First-principles data

- monoclinic NbTaLiNaO6 (space group C2): MACE-MPA-0 (machine-learned potential) (remark: doubtful: the cell and its end members may not have kept one structure) mixing enthalpy with respect to C2 Li2TaNbO6 and C2 Na2TaNbO6 -2.690 meV per atom
- orthorhombic Hf3CN2 (space group Immm): DFT (LDA) (remark: doubtful: it includes the strain energy of another functional's geometry) formation energy from the elements -2.01 eV per atom
- Pb2MgSeTe2 (space group P3m1), Tl substituting for Pb (next to 6 Te), 1 in 8: DFT (PBEsol) ΔE_sub 0.54 eV
- cubic GaMn3(110) surface (space group Fm-3m), 6.0 Å film: PET-OMat-S (machine-learned potential) (remark: not the ground state) specific surface energy 1.74 J/m²
- 1T-TiS2, under +3% of biaxial strain in the (0001) plane: PBE+D3(BJ) density of states within about 0.4 eV of the Fermi energy 0.214 states/eV per atom
- hexagonal MoZrN2 (space group P-6m2): PET-OMat-S (machine-learned potential) bulk modulus K 265 GPa
- distorted 1T-NbTe2, In substitutional on Nb (site 1 of 2), 1 in 9: optB88-vdW density of states within about 0.4 eV of the Fermi energy 0.504 states/eV per atom
- orthorhombic IrSbS (space group Pmn21): RPBE calculated minimum vertical band gap 1.043 eV
- rhombohedral BiSbSe2Te (space group R-3m): PBE+D3(BJ) effective mass of electrons 0.11 m₀
- anatase-type ZrO2(001) surface (space group I41/amd), 5.3 Å film: rigid-ion Morse (force field) specific surface energy 1.69 J/m²; vs experiment: ZrO2 (amorphous): mean surface energy = 0.7 J/m² (surface enthalpy, derived from calorimetric data)
- ZrTiN2 (space group R-3m): DFT (PBEsol) a 3.103 Å, c lattice constant 30.35 Å
- MnP-type WP (space group Pnma), (001) surface, 6.2 Å film: DFT (PBEsol) specific surface energy 2.50 J/m²
- monoclinic Bi2Sb4Te9 (space group C2/m), sheet, 2 layers: PBE+D3(BJ) cleavage energy Ecl 0.46 J/m²
- orthorhombic TaScB4 (space group Pmmm), neutral H interstitial, 24-atom cell, from the pure elements: PET-OMAD-S (machine-learned potential) defect formation energy 1.06 eV
- monoclinic Ti5HfN6(100) surface (space group C2/m), 4.5 Å film: DFT (PBE) workfunction 2.90 eV
- SnO2, (010) film, about 12 Å thick, with S for the outermost O: DFT (PBE) workfunction 5.62 eV
- monoclinic Al4GaN5 (space group C2/m): DFT (PBE) lowest ω_opt(Γ) (< 0 if imaginary) 177.6 cm⁻¹
- triclinic In2Al3BN6 (space group P1): PBE+D3(BJ) (remark: doubtful: it includes the strain energy of another functional's geometry) formation energy from the elements -0.87 eV per atom
- cubic CuIrBeLi (space group F-43m), Zn substitutional on Cu, 1 in 8: DFT (PBEsol) density of states within about 0.4 eV of the Fermi energy 0.250 states/eV per atom
- trigonal Al3Cu2 (space group P-3m1): DFT (LDA) density of states within about 0.4 eV of the Fermi energy 0.268 states/eV per atom
- rhombohedral GaInNAs (space group R3m): DFT (PBE) a 3.716 Å, c lattice constant 19.85 Å
- orthorhombic Si2CN4(100) surface (space group Aea2), 11.1 Å film: PBE+D3 calculated minimum vertical band gap 3.739 eV
- trigonal Hg2SSe (space group P3m1), neutral Se vacancy, under -3% of biaxial strain in the (0001) plane, 36-atom cell, from the pure elements: DFT (PBE) (remark: doubtful) defect formation energy 0.89 eV
- FeCoPd (space group I4mm), (110) surface, 3.9 Å film: DFT (PBEsol) specific surface energy 2.20 J/m²
- CdZnSSe (space group R3m): PW91 (remark: doubtful: it includes the strain energy of another functional's geometry) formation energy from the elements -0.68 eV per atom
- orthorhombic AlIn2Sc2N5 (space group Imm2), O substitutional on N (next to 2 Al and 4 In), 20% O: r2SCAN+rVV10 calculated largest spacing between adjacent energy levels near the Fermi level 0.202 eV, calculated HOMO-LUMO energy gap ΔEHL 0.000 eV
- IrO2, (001) film, about 10 Å thick, with Ge for the outermost Ir: DFT (PBE) workfunction 5.92 eV
- In2NAs (space group Pmn21), (100) surface, 7.8 Å film: PBE+D3(BJ) ionization energy 5.08 eV
- orthorhombic Zn3O2S(100) surface (space group Imm2), 5.2 Å film: PBE+D3(BJ) specific surface energy 0.88 J/m²
- Mg3Ag2Te4 (space group P-43m), Se substituting for Te, 1 in 16: PET-OMAD-S (machine-learned potential) ΔE_sub -0.53 eV
- norsethite MgBaC2O6(11-20) surface (space group R-3m), 5.1 Å film: PBE+D3(BJ) ionization energy 6.34 eV
- Bi2PCl2I (space group Pmn21): SevenNet-l3i5+D3(BJ) (machine-learned potential) (remark: without LO-TO splitting) highest phonon wavenumber at q = 0 (without LO–TO splitting) 299 cm⁻¹